We ran r²SCAN+rVV10 on Cs2Cu2TiSe4 (P42/mcm) and found that its density is 5.20 g cm⁻³, its E_compound − E_competing phases is -61 meV per atom and its E_coh per atom is 3.99 eV atom⁻¹.